Simulation summary

Crystal & Symmetry & System & Method & Remark & Result \\
\hline
Ta4N5 & I4/m & interstitial Rh & r2SCAN & not checked against measurements & dissolution energy of Rh, referenced to bulk Rh 3.02 eV \\
wurtzite AlN & P63mc & Hf on Al's site next to Li on Al's site, charge 0, spin 1/2, about C1 symmetry, nucleus: Al with 4 N at 1.87 to 1.89 Å, 1.89 Å from the atom with the most spin, the lower in isotropic coupling's size of 2 such & HSE06 & the isotropic part lacks core polarization & ²⁷Al Fermi contact coupling A$_{iso}$ -27.6 MHz; ²⁷Al anisotropic hyperfine constant b (A∥ = a + 2b) 1.16 MHz \\
bare (0001) β-Si$_3$N$_4$ & - & Cl atom (in Cl2HSi; bonded to Si, and to Si of the surface) of reacted SiHCl3 (split into Cl2HSi (on N and Si) and Cl (on Si)), θ = 0.67 nm⁻² & HSE06 ΔSCF on r2SCAN+rVV10 geometries & its lab check passed, but had no case like this; the surface is metastable, as it has a lower form; other products may be lower & Cl 2p3/2 BE (vs. E$_{vac}$ of the adsorbate-free surface, one-point calibration to experiment) 206.49 eV \\
monoclinic (P21/c) Hf0.5Zr0.5O2 with Ba on 6.25% of the cation sites and Nb on 12.5% of the cation sites & - & stress-free, one quasi-random Hf13Zr13Nb4Ba2O64 cell & HSE06 on r2SCAN+rVV10 geometries & not checked against measurements; the monoclinic phase is strongly distorted & theoretical energy band gap (counting any defect levels) 4.32 eV \\